{"formula": "Fe7Ni5(010)", "sg": "Cmmm, #65", "xc": "r²SCAN", "surface formation energy [J/m2]": 2.52}